Simulation summary

1. AlGa<sub>2</sub>Pt<sub>2</sub> (P-3m1), (01-11) facet: RPBE H adsorption energy (RPBE) 0.18 eV